Calculated properties

At the the filling of voids (a learned potential's choice of filling) level, Pt2Fe in I4/mmm, tetragonal shows a N atoms taken up per formula unit of 2.